[EAM (force field)] Ag3Pd (space group Pm-3m): mixing enthalpy (reference states: Ag and Pd, both in space group Fm-3m) = 60.54 meV/atom
[r2SCAN] AgPd3 (space group Pm-3m) (remark: doubtful: it includes the strain energy of another functional's geometry): mixing enthalpy (reference states: Ag and Pd, both in space group Fm-3m) = -40.97 meV/atom
[r2SCAN] L10 AgPd (remark: doubtful: it includes the strain energy of another functional's geometry): mixing enthalpy (reference states: Ag and Pd, both in space group Fm-3m) = -63.48 meV/atom